Calculated properties

Ir2La6RhRu (space group R3), hafnium substituting for lanthanum (Hf_La) (site 2 of 2), 1 of 18 replaced | HSE06 | substitutional energy 0.5 eV
chalcopyrite magnesium germanium phosphide, copper substituting for magnesium (Cu_Mg), 1 of 10 replaced | HSE06 (remark: doubtful: it includes the strain energy of another functional's geometry) | substitutional energy 2.0 eV
BCoNi (space group Fdd2), aluminum substituting for cobalt (Al_Co), 1 of 8 replaced | PBEsol | substitutional energy 0.0 eV
B2 MnPd (space group Pm-3m), Bi substituting for Mn, 1 in 16 | N12 (remark: doubtful: it includes the strain energy of another functional's geometry) | substitutional energy -0.1 eV
Yb2CN2O2 (space group P-3m1), S substituting for N, 1 in 8 | r²SCAN-L (remark: doubtful: it includes the strain energy of another functional's geometry) | substitutional energy 4.3 eV
HgCN2 (mercury(II) cyanamide) (space group P21/c), bismuth substituting for mercury (Bi_Hg), 1 of 8 replaced | SCAN+rVV10 (remark: doubtful: the cell isn't fully relaxed) | substitutional energy 0.4 eV
Mo3VSeTe7 (space group P3m1), Bi substituting for Te (site 6 of 7), 1 in 21 | r2SCAN (remark: doubtful: it includes the strain energy of another functional's geometry) | substitutional energy 1.2 eV
rhombohedral Al4C3 (space group R-3m), Li substituting for Al (site 2 of 2), 1 in 16 | HSE06 (remark: doubtful: it includes the strain energy of another functional's geometry) | substitutional energy 2.8 eV
tetragonal tungsten trioxide (space group P4/ncc), tellurium substituting for tungsten (Te_W), 1 of 8 replaced | HSE06 | substitutional energy 6.1 eV
δ′-niobium nitride (space group P63/mmc), arsenic substituting for nitrogen (As_N), 1 of 18 replaced | PET-MAD-S 1.6 (machine-learned potential) | substitutional energy 5.0 eV
In3Pt2 (space group P-3m1), ruthenium substituting for indium (Ru_In) (6-fold site), 1 of 18 replaced | r2SCAN (remark: doubtful: it includes the strain energy of another functional's geometry) | substitutional energy 2.7 eV
Ca4Pd3Sb8 (space group P-4m2), cadmium substituting for palladium (Cd_Pd) (site 2 of 3), 1 of 6 replaced | PET-OMat-S (machine-learned potential) | substitutional energy 1.1 eV
Ni4Ti3 (space group R-3), yttrium substituting for titanium (Y_Ti), 1 of 12 replaced | PET-OMat-S (machine-learned potential) | substitutional energy 0.6 eV
CoPtCu2 (space group P4mm), Ir substituting for Pt, 1 in 8 | PBEsol | substitutional energy 0.5 eV
CdHgSSe (space group Cm), bromine substituting for sulfur (Br_S) (site 1 of 4), 1 of 8 replaced | r²SCAN+D3(BJ)-ATM (remark: doubtful: it includes the strain energy of another functional's geometry) | substitutional energy 0.1 eV
Cd2HgSSe2 (space group P3m1), antimony substituting for selenium (Sb_Se) (next to 1 Cd and 3 Hg), 1 of 8 replaced | PET-OMat-S (machine-learned potential) | substitutional energy 1.3 eV
Cd2Hg2SeTe3 (space group P-4m2), gallium substituting for mercury (Ga_Hg), 1 of 8 replaced | PBEsol | substitutional energy 0.2 eV
GeInTe (space group R-3m), lead substituting for indium (Pb_In), 1 of 8 replaced | HSE06+D3(BJ) | substitutional energy 1.3 eV
D019 Ir3Mo, chromium substituting for molybdenum (Cr_Mo), 1 of 6 replaced | LDA (remark: doubtful: it includes the strain energy of another functional's geometry) | substitutional energy 0.7 eV
CdSe4Te2Zn5 (space group Cm), gallium substituting for zinc (Ga_Zn) (site 5 of 5), 1 of 15 replaced | r2SCAN (remark: doubtful) | substitutional energy 1.3 eV
BaCu2O2 (space group I41/amd), yttrium substituting for barium (Y_Ba), 1 of 6 replaced | r2SCAN | substitutional energy 0.0 eV
La2Ir3Ga (space group R-3m), Pt substituting for Ir, 1 in 12 | HSE06 | substitutional energy -0.7 eV
CsNaPH (space group P3m1), Mg substituting for Na, 1 in 9 | r²SCAN+D3(BJ) | substitutional energy 0.7 eV
Mg4La2PdAu (space group Amm2), Pt substituting for Au, 1 in 4 | PET-OMat-S (machine-learned potential) | substitutional energy -0.7 eV